First-principles data

| compound | space group | system | theory | remark | result |
|---|---|---|---|---|---|
| gas-phase abstraction Ru(CH3)Cp(CO)2 + O → Ru(CH2)Cp(CO)2 + OH | - | - | transition-state theory with Eckart tunneling on r²SCAN-D4//ωB97X-D3(BJ) | not checked against measurements; one step's saddle wasn't found in DFT | log₁₀[k<sub>∞</sub>(100 °C)/(cm³ molec⁻¹ s⁻¹)] -9.2; log₁₀[k<sub>∞</sub>(200 °C)/(cm³ molec⁻¹ s⁻¹)] -9.2; log₁₀[k<sub>∞</sub>(300 °C)/(cm³ molec⁻¹ s⁻¹)] -9.2; log₁₀[k<sub>∞</sub>(400 °C)/(cm³ molec⁻¹ s⁻¹)] -9.3 |
| theta-aluminium oxide | - | N substituting for O next to N substituting for O, charge -1, spin 1/2, on the O site with 3 Al at a mean 1.79 Å and the O site with 3 Al at a mean 1.79 Å, about C2h symmetry | DFT-HSE06 | this charge is never the stable one | total spin population on the Al atoms 0.01 electrons; total spin population on the N atoms 0.94 electrons; total spin population on the O atoms 0.05 electrons |
| Rh/Mo(211) (single adatom) | - | - | r²SCAN+rVV10 | this method missed its lab check on barriers; the program warned about an electronic state; the slab's magnetism may be an artefact | E<sub>a</sub> for hopping along the fast-diffusion direction 0.469 eV; adatom migration barrier for hopping in the second most favorable direction 1.612 eV; activation barrier for atomic exchange between the adatom and the surface layer 1.529 eV |
| bare monoclinic HfO2(001) | - | C atom (in C5HF6O2; bonded to H and 2 C) of reacted hexafluoroacetylacetone (enol) (split into C5HF6O2 (on Hf and O) and H (on O)), coverage 0.95 per nm² | r²SCAN on r²SCAN+rVV10 geometries | the surface is metastable, as it has a lower form; other products may be lower | C Bader charge (ground state) 0.14 e; q<sub>Bader</sub>(C) with the core hole (hole charge included) -1.16 e; ΔN<sub>Bader</sub> of the adsorbate (core-hole state minus ground state, overestimates charge transfer) 0.24 |
| single In adatom at a close-packed step on vicinal W(110) | - | - | r²SCAN+rVV10 | the slab's magnetism may be an artefact | first-neighbor distance to W at the foot of the step 2.86 angstrom; Bader charge at the step's foot 0.05 e; absolute Hirshfeld spin magnetic moment at the base of the step 0.01 μ_B |
| amorphous In-Zn mixed oxide with a molar In-to-Zn ratio of 1:3 | - | Zn atom (bonded to 4 O; 2.92 Å from the defect) at an O vacancy with one H 3.2 Å away (charge -1; as H on metal; the missing O was bonded to 4 Zn; the metals nearest to the vacant site are Zn at 1.5 Å, Zn at 1.6 Å, Zn at 2.0 Å, Zn at 2.7 Å and Zn at 3.2 Å) | LAK on r²SCAN geometries | such values missed their lab check; a learned potential made the glass; it may ionize in a larger cell; metals trap two of the electrons, and in HSE06 such forms are almost never as stable as charge +1 | C_Q(⁶⁷Zn) 17.7 MHz |
| BN | F-43m | C on N's site next to a vacancy of B, charge -1, spin 1/2, about Cs symmetry, nucleus: N with 4 B at 1.55 to 1.59 Å, 2.48 Å from the atom with the most spin, mean of 2 alike | PBEsol on HSE06 geometries | - | isotropic part of the nitrogen-14 hyperfine tensor 4.20 MHz; ¹⁴N dipolar HFCC A<sub>dip</sub> (A∥ = A<sub>iso</sub> + 2A_dip) 1.68 MHz; ¹⁴N quadrupole coupling constant e²qQ/h 0.06 MHz; atomic spin population (Voronoi partitioning) 0.027 electrons |
| tetragonal (P42/nmc) Hf0.5Zr0.5O2 with Be on 3.12% of the cation sites and compensating vacancies on 1.56% of the O sites | - | clamped to the polar phase's (111) plane at 0% biaxial strain, in its own lowest orientation, one quasi-random Zr16Hf15BeO63 cell | HSE06 on r²SCAN+rVV10 geometries | not checked against measurements | top of the occupied states relative to that of the polar orthorhombic Pca2_1 film, anion-aligned -0.05 eV; lowest unoccupied level relative to that of the polar Pca21 film, aligned at the anions 0.21 eV |